Relaxed structures from a DFT study of Pb on Al's site in Al2SbAs (P-4m2)

They can include metastable forms and reference structures, such as a clean host or a free molecule. Learned potentials proposed many of the starting structures, and made any amorphous part.

A periodic cell (Al23As12PbSb12, charge -1), relaxed in DD-RSH-CAM:
48
Lattice="-4.1789 -8.3578 -5.9181 4.1789 -8.3578 5.9181 -8.3578 4.1789 5.9181" pbc="T T T"
Pb -4.16 -6.327 -3.973
As -6.792 -6.275 -2.821
Al -2.087 -12.543 -1.625
Al -6.37 -8.36 -1.616
Al -1.964 -8.347 -1.555
Al -6.397 -4.185 -1.619
Al -1.99 -4.177 -1.544
Sb -4.186 -8.334 -0.108
Sb -4.202 -4.205 -0.109
Sb -8.4 -4.141 0.042
Al -4.223 -10.436 1.497
Al -4.188 -6.266 1.52
Al -4.081 -2.118 1.511
Al -0.032 -10.528 1.584
Al -8.332 -6.261 1.588
Al 0.007 -6.287 1.581
Al -8.15 -2.062 1.597
Al 0.09 -2.05 1.589
As -6.275 -10.462 2.917
As -2.157 -10.469 2.896
As -6.234 -6.272 2.936
As -2.106 -6.27 2.903
As -6.085 -2.104 2.938
As -2.032 -2.074 2.906
As 2.021 -10.502 2.958
As 2.074 -6.292 2.963
As -10.396 -6.236 2.98
As -9.911 -2.071 3.192
Al -6.266 -12.556 4.277
Al -6.265 -8.38 4.288
Al -2.118 -8.372 4.251
Al 2.065 -8.391 4.285
Al -6.238 -4.184 4.3
Al -2.092 -4.169 4.259
Al -6.255 -0.019 4.304
Sb -8.358 -8.371 5.848
Sb -4.174 -8.37 5.886
Sb -0.035 -8.375 5.856
Sb -4.16 -4.196 5.903
Sb -0.021 -4.199 5.866
Sb -8.282 -4.235 5.977
Sb -8.294 0.015 5.981
Sb -4.204 -0.029 5.964
Al -0.23 -6.295 7.441
Al -4.29 -6.292 7.49
Al -4.213 -2.124 7.516
As -2.236 -6.3 8.853
Sb -4.185 -4.242 11.727
